Q: What does DFT-PBEsol give for Y$_{2}$SSe$_{2}$ in Immm, No. 71 (+3% biaxial strain in the (100) plane)?
A: The calculated smallest direct gap is 1.391 eV.

Q: What does DFT-r2SCAN give for ordered CdSe$_{0.125}$Te$_{0.875}$ in P-4m2, No. 115?
A: The calculated smallest direct gap is 1.082 eV.

Task: estimate the DFT-HSE06 result for Mg$_{2}$HgZnS$_{4}$ in P3m1, No. 156.
Answer: calculated smallest direct gap 2.170 eV

Task: estimate the PBEsol0 result for ordered Cs$_{1.5}$K$_{0.5}$S in P-4m2, No. 115.
Answer: calculated smallest direct gap 3.522 eV